DFT results

vdW-DF3-opt1 predicts that a (100) slab of barium zinc oxysulfide (space group Pca2₁, orthorhombic) (d_slab = 6.2 Å) has an EA of 2.26 eV.
GGA-PBEsol predicts that oxygen-site arsenic (As_O) (site 1 of 2) in ramsdellite titania (space group Pnma, orthorhombic) (site fraction 1/16) has a substitution energy of 6.82 eV.
r²SCAN gives Sc substituting for Zr in hexagonal ZrP (space group P63/mmc) (25% Sc) a mean density of states in a window of roughly ±0.4 eV centred on EF of 0.339 states/eV per atom.
optB88-vdW predicts that a neutral Rh vacancy in RhCo2Al4 (space group R-3m) (28-atom cell, from the pure elements) (remark: doubtful: it includes the strain energy of another functional's geometry) has an E_form of 2.19 eV.
WC predicts that a (010) slab of scandium orthoniobate (space group C2/c, monoclinic) (d_slab = 10.5 Å) (remark: doubtful: the cells may differ in a second way, such as a distortion that only some of them made, so their differences needn't come from the stated change) has a VBM depth below vacuum of 6.43 eV.
PET-MAD-S 1.6 (machine-learned potential) gives the (001) surface of Tl6SePo2 (space group C2/m) (8.2 Å film) a γ_surf of 0.30 J m⁻².
HSE predicts that a neutral H vacancy in K2CdAsH (space group P21/m) (30-atom cell) has a calculated largest eigenvalue gap in the neighborhood of the Fermi level of 0.717 eV, a calculated HOMO-LUMO energy gap ΔEHL of 0.717 eV and a net μ_spin per cell of 1 Bohr magnetons.
HSE gives Zn substituting for In in ScZrIn (space group P63/mmc) (1 in 12) (remark: doubtful: the cells may differ in a second way, such as a distortion that only some of them made, so their differences needn't come from the stated change) a mean density of states in a window of roughly ±0.4 eV centred on EF of 0.782 states/eV per atom.
GGA-PBEsol gives the (0001) surface of Zn4Al3 (space group P63/m) (11.5 Å film) (remark: doubtful) a γ_surf of 0.70 J m⁻².
HSE gives a neutral vacancy on the oxygen sublattice (V_O) (site 4 of 6) in KZnB₃O₆ (space group P1̄, triclinic) (44-atom supercell) a calculated largest eigenvalue gap in the neighborhood of the Fermi level of 5.162 eV and a calculated HOMO-LUMO energy gap ΔEHL of 5.162 eV.
GGA-PBEsol gives arsenic-site silicon (Si_As) in BaPt₂As₂ (space group I4/mmm, tetragonal) (site fraction 1/10) a mean density of states in a window of roughly ±0.4 eV centred on EF of 0.474 states/eV per atom.
HISS predicts that a (0001) film of V2Ru (about 13 Å thick ({111} on the underlying cubic axes), with Cr for the outermost V) has a WF of 4.58 eV.
HSE06+D3 predicts that a sheet of RhTeBr (space group P21/m) (4 layers) has a calculated bandgap energy of 1.07 eV.
HSE gives cadmium metaniobate (space group C2/m, monoclinic) a calculated bandgap energy of 4.89 eV.
r2SCAN+rVV10 gives selenium-site tellurium (Te_Se) in ordered ZrS₁.₅Se₀.₅ (space group C2/m, monoclinic) (site fraction 1/6) a substitution energy of 0.89 eV.
r²SCAN predicts that neutral rhodium on the zinc site (Rh_Zn) (next to 12 Zn) in RhZn₇ (space group Fm3̄m, cubic) (rhodium-rich, 32 atoms/cell) has an E_form of -1.49 eV.